Within PET-OMat-S (machine-learned potential), Zr2PdSi2 (zirconium palladium silicide) (space group #71) is found to have a polycrystalline shear modulus in the Voigt-Reuss-Hill approximation of 86.11 GPa, a modulus of elasticity (Hill average) of 214.5 GPa, a Poisson's ratio (Voigt–Reuss–Hill average) of 0.246, a longitudinal wave velocity of the polycrystalline aggregate of 6.184 km/s, a polycrystalline transverse sound velocity of 3.591 km/s and a θD from elastic constants of 459.9 K.